DFT results

Bi_2 on Si(100)-(2×1) fully terminated by H at one H per dimer atom, unreacted with the surface by r2SCAN+rVV10 (remark: this method missed its lab check) → energy of the heaped or upright form less the flat-lying form -0.02 eV
breakup of surface-bound Si2 into 2 adsorbed Si on RuAl(100) terminated by Al by optB88-vdW//rev-vdW-DF2 (remark: not checked against measurements) → reaction energy with each species adsorbed separately 0.03 eV
amorphous Ga-Zn-O with Ga:Zn = 5:1, O atom (neighbours Ga at 1.84 Å (which has 3 O), Ga at 1.87 Å (4 O), Zn at 2.20 Å (5 O), Zn at 2.23 Å (5 O); 2.95 Å from the defect) at an O vacancy (charge +1; the missing O was bonded to 3 Ga; nearest metals Ga at 1.7 Å, Ga at 1.9 Å, Ga at 2.1 Å, Ga at 2.8 Å and Zn at 3.1 Å) by DFT-r2SCAN (remark: not checked against measurements; a learned potential made the glass; this form is never the stable one in HSE06) → A_iso(¹⁷O) -36.6 MHz, smallest-magnitude principal value of the ¹⁷O hyperfine tensor -24.9 MHz, principal value of A(¹⁷O) with the second-largest magnitude -25.1 MHz, largest-magnitude principal value of the ¹⁷O hyperfine tensor -59.8 MHz
non-crystalline InGaZnO4 formed by cooling at 270 kelvin per picosecond, O atom (bonded to 3 In and 1 Zn; 3.08 Å from the defect) at an O vacancy holding one H (charge +1; as H on metal; the missing O was bonded to 1 In and 2 Zn; nearest metals Zn at 1.8 Å, In at 2.2 Å, Zn at 2.3 Å, In at 2.8 Å and Ga at 3.1 Å) by LAK on r2SCAN geometries (remark: such values missed their lab check; a learned potential made the glass; includes a lasting rearrangement of the glass; the sign means little, as η is near 1) → nuclear quadrupole coupling constant C_Q of ¹⁷O -1.85 MHz
alpha-quartz silicon dioxide in P3221, no. 154, Al atom occupying a Si lattice site next to a Cu interstitial (Al_Si–Cu_i), charge +1, spin 1/2, about C1 symmetry, nucleus: Al with 4 O at 1.67 to 1.81 Å, part of the defect, 2.73 Å from the atom with the most spin by r2SCAN on HSE06 geometries → Voronoi spin population of the atom -0.002 electrons
Al2O3 on Al0.25Ga0.75N(0001), Al atom (bonded to 5 O at 1.77 to 1.99 Å; 2.1 Å from the defect's centre; 1.9 Å into the amorphous Al2O3 from the interface at the Ga face (0001) of Al0.25Ga0.75N) at an O vacancy (charge +2; 0.8 Å into the amorphous Al2O3 from the interface at the Ga face (0001) of Al0.25Ga0.75N) in a stack by PBEsol ΔSCF on HSE06 geometries (remark: atoms' shifts narrowly missed their lab check; one small model of the interface; the glass has partly ordered; the frozen core made Al's shifts 12% off in test molecules) → ΔE_B(Al 2p) relative to the same atom in the defect-free system 1.12 eV, Al 2p ΔBE, initial-state part (with defect minus without, same atom) 1.07 eV, final-state component of the Al 2p CLS vs. the same atom in the defect-free cell 0.05 eV
hydroxylated monoclinic ZrO2(-111) surface (4.5 bridging OH/nm²), surface Zr atom (bonded to 6 O, and to Cl of the adsorbate; 1.6 Å below the adsorbate-free surface's top heavy atom) beside reacted Cl2 (split into Cl (on Zr) and ClHO (with OH from the slab, on Zr)), coverage 0.75 per nm² by r2SCAN on r2SCAN+rVV10 geometries (remark: other products may be lower) → Q_Bader of Zr (ground state) 2.63 e, Zr Bader charge (core-hole state, incl. hole charge) 2.68 e
3-atom Rh nanocluster on adsorbate-free beta-Si3N4(0001), lowest form found, unreacted with the surface by r2SCAN+rVV10 (remark: this method missed its lab check; the surface is metastable, as it has a lower form) → E_b/n relative to isolated adatoms (positive = attractive) 0.26 eV, E_(N−1) + E_1 − E_N (adsorbed clusters and isolated adatom) 0.53 eV, energy per metal atom referenced to the bulk phase of the metal 0.48 eV, E_b/n relative to isolated gas-phase atoms (positive = bound) 5.31 eV
amorphous In-Ga-O with In:Ga = 1:2, O atom (bonded to 1 In and 3 Ga; to 1 In and 2 Ga without the defect; 3.75 Å from the defect) at an O vacancy (charge +2; the missing O was bonded to 2 In and 2 Ga; nearest metals In at 2.1 Å, Ga at 2.4 Å, Ga at 2.5 Å, In at 2.5 Å and Ga at 3.6 Å) by LAK on r2SCAN geometries (remark: such values missed their lab check; a learned potential made the glass) → nuclear quadrupole coupling constant C_Q of ¹⁷O 2.70 MHz
amorphous HfO2 with 6.7 OH/nm², reaction O-[C5H13O2Si]* + Hf(OtBu)4 → O-Hf(OtBu)3* + [C5H13O2Si]OtBu* (Hf(OtBu)4 = tetrakis(tert-butoxo)hafnium) at a full inhibitor layer of trimethoxy(propyl)silane (bound by Si(nPr)(OMe)3 + H* → SiC5H13O2* + CH4O; 2.5 per nm²), less one molecule per cell,, 1.19 nm² cell by rev-vdW-DF2//r2SCAN+rVV10 (remark: not checked against measurements; an unconfirmed saddle; crowded by its periodic images; one patch of a glass that a learned potential made) → activation barrier from the adsorbed state 2.19 eV
cyclo[C(CCH)CHCHCHCH] adsorbed on Mo(110) by optB88-vdW//rev-vdW-DF2 (remark: the same calculation in rev-vdW-DF2 missed its lab check) → formation energy ΔE_f with respect to gaseous CH4 and H2 5.31 eV
N2 adsorbed on Ru(0001) precovered with 5.9 NH per nm², 1.02 nm² cell by rev-vdW-DF2 → nearest surface Ru distance from adsorbate N 1.95 Å, intramolecular N–N bond length of the adsorbed species 1.13 Å
aqueous ligand substitution [Sn(OH)4(H2O)2] + NH2OH → [Sn(NH2OH)(OH)4(H2O)] + H2O, ligand, in any protonation state: hydroxylamine by r2SCAN-D4/SMD//B3LYP-D4 with no outer waters (remark: not checked against measurements, and ωB97M-V/SMD's mean absolute error on binding constants is 8.1 log units) → logarithmic equilibrium constant log K at 25 °C 4.0
amorphous In-Zn-O with In:Zn = 1:2, Zn atom (bonded to 4 O; 3.92 Å from the defect) at interstitial H (charge -1; as H on metal; nearest metals Zn at 1.6 Å, Zn at 1.8 Å, Zn at 2.3 Å, Zn at 3.1 Å and In at 3.3 Å) by LAK on r2SCAN geometries (remark: such values missed their lab check; a learned potential made the glass; usually not the lowest form at this charge; includes a lasting rearrangement of the glass) → electric quadrupole interaction constant C_Q(⁶⁷Zn) -23.1 MHz
nickel monoaluminide in Pm-3m, no. 221, free-standing wire, 0.65 nm across and running along [111],, 14 atoms per repeat, as Al7Ni7, 300 K, current along the wire by PBEsol on rescaled r2SCAN geometries (remark: not checked against measurements) → ballistic Landauer conductance 4.89 G₀, area-specific ballistic conductance G_bal/A 1.14 ×10¹⁵ S/m², conductance per unit cross section relative to bulk in the ballistic limit 1.06, conductivity relative to bulk at the same constant relaxation time 0.877
amorphous SiCN:H dielectric whose H atomic fraction is 39% (represented by Si36N22C28H54), one CH4 molecule, at one cell's bottleneck, centred 1.97 Å from the nearest atom of the undisturbed glass, closest contact H to H 1.91 Å by r2SCAN on r2SCAN+rVV10 geometries (remark: not checked against measurements; the glass is a bond-switching model; one of the path's saddles is unconfirmed, so the barrier may be too low) → overall permeation barrier along the optimal minimum-energy path (MEP) through the glass, referenced to the isolated gas species 0.93 eV, activation energy for diffusion, from the most stable site to the top of the easiest path through the glass 0.87 eV
zinc-blende InAs in F-43m, Sb on In's site, charge +2 by DFT-r2SCAN → Sb off-centering distance d_off 0.00 Å
SiI2N(CH3)2 on Si-terminated tetragonal WSi2(112) by optB88-vdW//rev-vdW-DF2 (remark: the same calculation in rev-vdW-DF2 missed its lab check) → formation energy against CH4(g), NH3(g), SiH4(g), HI(g) and H2(g) -2.03 eV
the reaction Co(iPr-amd)* → Co* + iPr-amd* on Si-terminated CoSi2(111), iPr-amd: N,N'-diisopropylacetamidinate by RPBE//rev-vdW-DF2 (remark: the saddle has no imaginary mode on a rigid slab) → barrier height from the adsorbed reactant to the transition state 1.44 eV
the Al vacancy on Al-terminated D022 Al3Nb(001), ideal cut, lowest-energy termination by DFT-PBEsol (remark: not checked against measurements; this ideal face wouldn't be stable in equilibrium) → 300 °C effective formation energy referred to the bulk crystal at stoichiometry -0.06 eV
the reaction CH2C(CH2)CCH* → CH2C(CH)CCH* + H* on Ru/Si-terminated CsCl-type RuSi(110) by optB88-vdW//rev-vdW-DF2 (remark: the same calculation in rev-vdW-DF2 missed its lab check) → barrier height from the adsorbed reactant to the transition state 0.94 eV
reaction AlCl(OSiH3)(g) → AlCl(g) + SiH3O(g) by r2SCAN-D4//ωB97X-D3(BJ) (remark: not checked against measurements) → 0 K bond dissociation energy 3.83 eV
gallium(III) nitride, B atom occupying a Ga lattice site next to a Ga monovacancy (B_Ga–V_Ga), net spin 2 μB at charge -1 and 1 μB at charge -2 by HISS (remark: such values missed their lab check) → Franck–Condon shift d_FC in charge state -1, from the geometry of charge state -2 0.70 eV, Huang–Rhys factor on the q = -1 potential energy surface, starting from the q = -2 structure 16, ħω_eff, charge state q = -1, along the -1/-2 configuration coordinate 39 meV, Franck–Condon shift d_FC in charge state -2, from the geometry of charge state -1 0.74 eV, Huang–Rhys factor on the q = -2 potential energy surface, starting from the q = -1 structure 16, ħω_eff, charge state q = -2, along the -1/-2 configuration coordinate 42 meV
Al(CH3)F2(a) → AlF2(a) + CH3(a) at the Al-terminated Al3Ta(110) surface by rev-vdW-DF2 (remark: this method missed its lab check) → barrier height from the adsorbed reactant to the transition state 0.94 eV, TS energy vs. gas-phase reactant -1.14 eV
Br-covered Ge(111), reaction H(g) + Br* → HBr(g) (abstraction by a radical) at a surface Ge atom, 1.25 nm² cell by HSE06-D3(BJ)//r2SCAN+rVV10 with a ωB97M-V cluster correction (remark: r2SCAN+rVV10 missed its lab check on barriers; no saddle was found) → overall activation energy, largest rise from any state to a later one, with desorption included 0.38 eV
(010) YF3 surface, reaction Y* + 3 F* + Al(CH3)3(g) → Y vacancy + YF2(CH3)(g) + AlF(CH3)2(g) at a top Y atom (originally bonded to 8 F), 1.66 nm² cell by HSE06-D3(BJ)//r2SCAN+rVV10 (remark: r2SCAN+rVV10 missed its lab check on which materials etch) → overall reaction energy, normalized per atom removed 6.55 eV
adsorbed Si2H6 + adsorbed Cl → adsorbed SiH3SiH2 + adsorbed HCl on Si-terminated NbSi2(10-12) by rev-vdW-DF2 (remark: not checked against measurements) → reaction energy with each species adsorbed separately 0.65 eV
Si3Ge (P-4m2) with a substitutional In concentration of 3.8×10²⁰/cm³ (1.04% of Si lattice sites), ordered alloy, periodic array of neutral dopants, site beside 2 Si and 2 Ge, at the undoped r2SCAN lattice, site symmetry mm2, no spin-orbit coupling by DFT-r2SCAN (remark: not checked against measurements; another form is close in energy, and other methods may prefer it) → doping-induced shift of the lowest sublevel of the split valence band edge -0.376 eV, spectral weight of the lowest VBM-derived level 9 %, valence band edge shift due to doping (second split component from the bottom) 0.104 eV, second-lowest-sublevel spectral weight of the split valence band edge E_v 43 %, shift on doping of the third-lowest level into which the valence band edge splits 0.148 eV, spectral weight of the third-lowest level into which the valence band edge splits 40 %
Ga2O3 in the amorphous phase, Ga atom (bonded to 4 O; 3.50 Å from the defect) at interstitial H (charge -1; as H on metal; nearest metals Ga at 1.5 Å, Ga at 2.9 Å, Ga at 2.9 Å, Ga at 3.0 Å and Ga at 3.3 Å) by DFT-r2SCAN (remark: not checked against measurements; a learned potential made the glass; usually not the lowest form at this charge; without the cell's charged background, about 0.2 eV higher per unit of positive charge; with the core hole its sign may differ) → initial-state Ga 1s core-level binding energy shift relative to the Ga average in the defect-free film -0.29 eV, Ga 1s binding energy shift in the initial-state approximation, relative to the same atom without the defect -0.24 eV
MgCl2 (bulk) in R-3m, etch reaction MgCl2(s) + DME(g) → MgCl2(DME)(g) (DME = 1,2-dimethoxyethane) by ωB97M-V//r2SCAN+rVV10 (remark: only r2SCAN+rVV10 has a lab check's verdict) → overall reaction energy, normalized per atom removed 0.82 eV
amorphous InGaZnO_x (In/Ga/Zn molar ratio 2/3/1), Ga atom (bonded to 4 O at 1.79 to 1.88 Å) (the lower in coupling of 2 such), defect-free, quenched sample 2 by HSE06 on r2SCAN geometries (remark: such values missed their lab check; a learned potential made the glass) → ⁷¹Ga quadrupolar coupling constant C_Q -24.3 MHz
5-layer stack of BN in Ab Ca Ab Ba Ab stacking, sites lettered from the bottom, anions in capitals by HSE06 on r2SCAN+rVV10 geometries (remark: not checked against measurements) → conduction band minimum at M relative to the top vacuum level -1.030 eV, proportion of the conduction-band-edge state localised in layer 1 from the bottom 2 %, proportion of the conduction-band-edge state localised in layer 2 from the bottom 13 %, proportion of the conduction-band-edge state localised in layer 3 from the bottom 32 %, proportion of the conduction-band-edge state localised in layer 4 from the bottom 40 %, proportion of the conduction-band-edge state localised in layer 5 from the bottom 12 %